formula & symmetry & case & functional & remark & result & experimental value \\
\hline
MoTiHf$_2$C$_4$ & C2/m, #12 & -1.5% uniaxial strain along [010] & r2SCAN & - & unit cell dimension a 10.56 Å; unit cell dimension b 3.122 Å; lattice constant c 5.506 Å; crystallographic density D$_x$ 10.20 g cm⁻³; avg. NN distance r$_{NN}$ 2.209 Å; distance from titanium to the closest atom in its first coordination shell 2.190 Å & - \\
V & Im$\bar{3}$m, #229 & at 20 GPa & PW91 & - & density of electronic states g(E) within roughly 0.2 eV on either side of the Fermi level 1.620 states/eV per atom; average electron speed at the Fermi level 4.325 10⁵ m/s; free-carrier plasma energy averaged over all directions 8.938 eV; ρ$_{0λ}$ averaged over transport directions 3.181 10⁻¹⁶ Ω m² & V (Im-3m) at ambient pressure: plasma energy 5.2 eV \\
Cd7MgSe8 & P3m1 & - & PBEsol & - & electron effective mass 0.07 m_e & - \\
SnHf$_2$SiO$_8$ & Cmm2, #35 & - & MACE-MPA-0 (machine-learned potential) & - & frequency of the lowest Γ-point optical mode (negative values denote imaginary frequencies) 99.75 cm⁻¹ & - \\
ScBaO$_2$I & Cmcm, #63 & - & HSE06 & - & calculated min. direct gap 4.162 eV & - \\
GaInSe$_2$ & Pm, #6 & - & LDA & - & calculated band gap 0.2 eV & - \\
Li2PdAl & F-43m & on the lattice of Li2AgAl & PBEsol & - & avg. NN distance r$_{NN}$ 2.696 Å; average distance from the Pd site to its 8 nearest neighbors 2.696 Å & - \\
AlGa$_2$InO$_6$ & Cm, #8 & +1% uniaxial strain along [010] & HSE06@PBE & - & calculated min. direct gap 4.031 eV & - \\
AlBN$_2$ & R3m, #160 & - & LDA & without LO-TO splitting & highest Γ-point phonon frequency 1037 cm⁻¹ & - \\
Pt2Ge & P63/mmc & at 6 GPa & revPBE & - & density of electronic states g(E) within roughly 0.2 eV on either side of the Fermi level 0.596 states/eV per atom & - \\
TiSnPb$_2$O$_6$ & P4mm, #99 & - & HSEsol & - & calculated band gap 3.4 eV & - \\
WSSe & P-6m2 & -0.8% biaxial strain in the (0001) plane & GFN1-xTB (tight binding) & - & V/N 18 Å³ per atom & - \\
ZrSe$_2$ & - & 2D sheet, on the lattice of PtSe2 & HSE06 & - & IP 5.9 eV & - \\
CdSe & P6$_3$mc, #186 & - & LDA & - & calculated band gap 0.4 eV & CdSe (phase not stated): band gap 1.7 eV (bulk macrocrystals) \\
Cr$_2$CO & R$\bar{3}$m, #166 & - & PET-OMat-S (machine-learned potential) & not the ground state & frequency of the lowest Γ-point optical mode (negative values denote imaginary frequencies) 202.3 cm⁻¹ & - \\
Mg$_2$Na$_4$SeS$_3$ & Fmm2, #42 & - & SevenNet-l3i5 (machine-learned potential) & - & V/N 26 Å³ per atom & - \\
Al$_2$GaPd$_2$Pt & Cmmm, #65 & - & WC & - & DOS at the Fermi level 0.317 states/eV per atom & - \\
MoS$_2$ & - & 2D sheet & LDA & - & calculated min. direct gap 1.682 eV & - \\
Nb$_2$PbSrO$_6$ & P4/mmm, #123 & +3% biaxial strain in the (001) plane & optB88-vdW & - & density of electronic states g(E) within roughly 0.2 eV on either side of the Fermi level 0.336 states/eV per atom; E$_{strain}$ 25.48 meV/atom; mean in-plane stress σ$_∥$ (positive = tensile) 9.462 GPa & - \\
NaAuClI & Pmm2 & on the lattice of CuAuClI & PBE+D3(BJ) & - & calculated min. direct gap 0.379 eV & - \\
TlI & - & 2D sheet, +2% biaxial strain in its plane & HSE06@PBE & - & IP 6.0 eV & - \\
SiGe & Pmna, #53 & +4.5% shear strain between [100] and [010] & MACE-MPA-0 (machine-learned potential) & - & frequency of the lowest Γ-point optical mode (negative values denote imaginary frequencies) 86.89 cm⁻¹ & - \\
Ge$_3$SiO$_8$ & Cmmm, #65 & +1% biaxial strain in the (001) plane & rigid-ion Morse (force field) & - & E$_{strain}$ 2.662 meV/atom; mean in-plane stress σ$_∥$ (positive = tensile) 4.546 GPa & - \\
Bi$_3$SbTe$_6$ & - & 2D sheet, +1.2% uniaxial strain along a shortest lattice vector & PBE & - & E$_{strain}$ 0.693 meV/atom; σ$_{2D}$ (uniaxial, tensile positive) 0.598 N/m & - \\
cubic Rb2KInF6 & - & (001) in-plane biaxial strain of +2.4% & HSE06@PBE & - & calculated min. direct gap 7.620 eV & - \\
half-Heusler CoTiSb & F$\bar{4}$3m, #216 & at 2 GPa & r2SCAN & - & V/N 16 Å³ per atom & - \\
normal spinel Mg2SnO4 & Fd-3m & at 10 GPa & r2SCAN & - & calculated min. direct gap 2.992 eV & - \\
Al$_3$Ag$_2$Y & P6/mmm, #191 & - & LDA & - & density of electronic states g(E) within roughly 0.4 eV on either side of the Fermi level 0.403 states/eV per atom & - \\
Al$_8$Cu$_3$Ir & C2, #5 & - & PBEsol & - & V/N 15 Å³ per atom & - \\
InGaSSe & - & sheet & HSE06 & - & calculated min. direct gap 2.609 eV & - \\
VMoS$_4$ & P$\bar{6}$m2, #187 & +0.5% biaxial strain in the (0001) plane & PBE+D3(BJ) & - & unit cell dimension a 3.161 Å; lattice constant c 11.79 Å; crystallographic density D$_x$ 4.479 g cm⁻³; avg. NN distance r$_{NN}$ 2.375 Å; distance from molybdenum to the closest atom in its first coordination shell 2.400 Å; maximum distance from Mo to its first-shell neighbors 2.400 Å & - \\
PbSnSeTe & P4/mmm, #123 & +1.5% uniaxial strain along [001] & PBEsol & - & V/N 30 Å³ per atom & - \\